Simulation summary

DD-PBE0 on HSE06 geometries gives a fluorine–vacancy defect pair (FN–VGa) in gallium nitride (GaN) (charge 0, spin 1/2, about C1 symmetry, nucleus: N with 3 Ga at 1.92 to 1.93 Å, with the most spin) an isotropic hyperfine parameter A_iso of ¹⁴N of 34.1 MHz, a ¹⁴N anisotropic hyperfine constant b (A∥ = a + 2b) of 37.3 MHz, a ¹⁴N quadrupole coupling constant e²qQ/h of 3.94 MHz and a Voronoi spin population of the atom of 0.814 electrons.
r²SCAN on HSE06 geometries predicts that a native nitrogen interstitial (N_i) in beta-Si3N4 (charge -2, spin 1/2, about C1 symmetry, nucleus: N with 3 Si at 1.70 to 1.86 Å, 2.07 Å from the atom with the most spin) (remark: this charge is never the stable one; in a test radical the isotropic part was over 25% off the all-electron value) has an isotropic hyperfine parameter A_iso of ¹⁴N of 21.2 MHz and a ¹⁴N anisotropic hyperfine constant b (A∥ = a + 2b) of 19.4 MHz.
r²SCAN on HSE06 geometries predicts that N on Al's site in wurtzite AlN (P63mc) (charge -3, spin 1/2, about C1 symmetry, nucleus: N with 1 N at 1.34 Å and 2 Al at 1.79 to 1.97 Å, part of the defect and with the most spin) (remark: in a test radical the isotropic part was over 25% off the all-electron value) has an isotropic hyperfine parameter A_iso of ¹⁴N of 34.2 MHz and a ¹⁴N anisotropic hyperfine constant b (A∥ = a + 2b) of 23.6 MHz.